DFT results

With rev-vdW-DF2, we obtain for SiCH3 adsorbed on Cu(111) a d_min(Si–Cu), adsorbate Si to surface Cu of 2.26 Å, an intra-adsorbate C–H bond length of 1.10 Å and an intra-adsorbate C–Si bond length of 1.88 Å.